DFT results

P-gold(I) bromide by a calculation of effective masses (r²SCAN on HSE06+D3's structure, without spin-orbit coupling) -> lightest principal electron mass 0.62 m_e, maximum directional electron effective mass 1.18 m_e, electron density-of-states effective mass 1.04 m_e, splitting between the lowest and next conduction bands at the conduction band minimum 0.94 eV, closest approach in energy of the next band to the lowest conduction band in the vicinity of the CBM 0.39 eV, average hole effective mass 0.70 m_e
As2Te2IBr in P3m1, no. 156 by r²SCAN+rVV10 (remark: without LO-TO splitting) -> highest-frequency Γ mode without LO–TO splitting 232 1/cm
CrVSi4 in P4/mmm, no. 123 by r2SCAN -> mean atomic volume 12.1 Å³ per atom
YSiH in Cmcm by phonons alone in r²SCAN, at 300 K -> r2SCAN electron mean free path at 300 K 18.2 nm